First-principles data

According to PBEsol, a 2D sheet of lead bromide PbBr2 (under an in-plane biaxial strain of +1.2%) has an electron affinity χ of 4.32 eV.
At the r²SCAN level, a 2D sheet of bismuth telluride Bi2Te3 shows an electron affinity χ of 4.15 eV.
According to HSE06, a 2D sheet of Hf2TiS5Se has an electron affinity χ of 5.20 eV.
According to r²SCAN, a 2D sheet of W2Mo2S5Se3 (+1.2% in-plane uniaxial strain perpendicular to the shortest lattice vector) (remark: doubtful) has an electron affinity χ of 3.87 eV.
At the HSE06@PBE level, a 2D sheet of ordered MoSe0.5S1.5 (uniaxially strained by +1.2% along a shortest lattice vector) (remark: doubtful) shows an electron affinity χ of 3.44 eV.
At the PBEsol level, a 2D sheet of SnSiS2Se2 (in the unit cell of SnGeS2Se2) (remark: doubtful) shows an electron affinity χ of 6.06 eV.
According to LAK, a 2D sheet of Hf3TiSSe7 (under an in-plane biaxial strain of +2%) has an electron affinity χ of 5.28 eV.
At the WC level, a sheet of GeSe shows an electron affinity χ of 3.50 eV.